Calculated properties

LDA gives a (001) superlattice of anatase TiO2 and SnO2 (2 and 1 cation planes in turn, stress-free, space group I41/amd, the ideal anatase cell's axes a ≤ b) (remark: not checked against measurements) a unit-cell dimension a of 3.789 Å, a unit-cell dimension b of 3.789 Å, a cell parameter along the c axis of 9.952 Å and a Vf.u. of 35.72 Å^3.

r2SCAN with semicore states predicts that the 36 Ga atoms in amorphous phase of In-Ga-Zn-O with 2:3:1 cation stoichiometry (defect-free, melt-quenched sample 6) (remark: such values missed their lab check; a learned potential made the glass) has a mean absolute C_Q(⁷¹Ga) (all sites) of 18.9 MHz, a mean absolute value of C_Q (eQV_zz/h) for ⁷¹Ga in the 23 GaO4 units of 20.2 MHz and a mean absolute value of C_Q (eQV_zz/h) for ⁷¹Ga in the 13 GaO5 units of 16.7 MHz.

CCSD(T)//ωB97X-D3(BJ) gives the reaction OsO3F2(g) + e⁻ → OsO2F2⁻(g) + O(g) (remark: not checked against measurements; some of this molecule's thresholds have a large triples correction) a 0 K thermochemical limit for the reaction of 0.56 eV.

PBEsol on rescaled r2SCAN geometries predicts that one additional F atom incorporated in an amorphous Hf41Si11N48 matrix (avg. over cells, w/o ZPE) (remark: not checked against measurements; for H in metallic glasses such barriers are mostly above the measured ones; a learned potential made the glass) has a permeation activation energy (per atom, referenced to gas-phase F2) of -2.40 eV.

DD-PBE0 on HSE06 geometries gives a vanadium substitutional on Si next to Si on the C site in 4H-SiC (4H polytype, charge +2, spin 1/2, on the hexagonal site of C and the hexagonal site of Si, about Cs symmetry, nucleus: V with 4 C at 2.14 to 2.39 Å and 6 Si at 2.17 to 2.64 Å, part of the defect and with the most spin) a Voronoi spin population of the atom of 0.830 electrons.

transition-state theory on r2SCAN+rVV10 predicts that the reaction Ge-Ge + CH3OH → Ge-OCH3 + H-Ge of one molecule with one Ge-Ge bond in a-GeSe (local geometry of one site picked for a low-lying saddle point: 2.55 Å bond from the attacked Ge (bound to 1 Se, 3 Ge) to the leaving Ge (bound to 3 Se, 1 Ge, angles to the bond 110°, 110° and 127°)) (remark: not checked against measurements; a learned potential made the glass; other bonds change too; the highest of 2 saddles; a higher saddle may lie on the way; no tunnelling or back reaction) has a log10(A/s⁻¹) at 900 °C (ZPE term included in A) of 13.5.

r2SCAN+rVV10//rev-vdW-DF2 predicts that the reaction Al(iPr-amd)(CH3)2* → Al(iPr-amd)(CH3)* + CH3* on Co(0001) (iPr-amd: N,N'-diisopropylacetamidinate) (remark: this method puts whole depositions too far uphill) has a ΔrE for separately adsorbed species of -0.89 eV.

r2SCAN on r2SCAN+rVV10 geometries gives a surface Si atom (bonded to 3 N, and to F of the adsorbate; 0.2 Å below the adsorbate-free surface's top heavy atom) beside reacted BF3 (split into BF2 (on N and Si) and F (on Si)) on pristine β-Si3N4(0001) (adsorbed at an areal density of 0.67/nm²) (remark: the surface is metastable, as it has a lower form; other products may be lower) a ground-state q_Bader(Si) of 3.13 e and a Bader charge on Si in the core-hole state, including the charge of the hole of 3.16 e.